Simulation summary

With r²SCAN+rVV10 + harmonic transition-state theory on rescaled rev-vdW-DF2 geometries and vibrations, we obtain for inward O diffusion at stepped Ru(10-15) (weakest-bound atom of a 14.8 atoms/nm² O adlayer (15 per supercell), from its preferred adsorption site to its preferred subsurface site in the top 2.15 Å, others still adsorbed) (remark: not checked against measurements; the highest saddle may be that of a move along the surface) a log10 of the rate constant in s⁻¹ (200 °C) of -12.3, a log10 of the rate constant in s⁻¹ (300 °C) of -7.9 and a log10 of the rate constant in s⁻¹ (400 °C) of -4.8.